First-principles data

At the r2SCAN-D4//PBE0-D3(BJ) level, the gas-phase reaction Se(OEt)2 → Se(OH)(OEt) + C2H4 (remark: not checked against measurements) shows an activation enthalpy at 298 K (one step) of 211.8 kJ/mol.
At the ωB97M-V/C-PCM//B3LYP-D4 level, the aqueous cleavage of the Sn-O bond of Sn(OH)3-OGa(OH)2(H2O) (a cluster model of an oxide of In, Ga, Zn or Sn, such as IGZO or ITO) by H2O2 (keeping its O-O bond) (3 further explicit waters, etchant at 1 mol/L, a path on which the metal first binds the new group) (remark: this method missed its lab check; includes the metal's uptake of water; the metal may hold too few waters; forms with a further bridge, which can be much lower, were left out) shows a Gibbs energy of the reactant complex relative to the separated reactants (25 °C) of -73.8 kJ/mol, a Gibbs energy of the first transition state relative to the separated reactants (Sn-O forms, 25 °C) of -25.0 kJ/mol, a Gibbs energy of the first intermediate relative to the separated reactants (with the bond whole and a new group other than water on the metal, 25 °C) of -35.7 kJ/mol, a Gibbs energy of the second transition state relative to the separated reactants (2 H transfers, 25 °C) of -26.2 kJ/mol, a Gibbs energy of the second intermediate relative to the separated reactants (with the bond whole and a new group other than water on the metal, 25 °C) of -83.1 kJ/mol and a Gibbs energy of the third transition state relative to the separated reactants (2 H transfers, 25 °C) of -16.7 kJ/mol.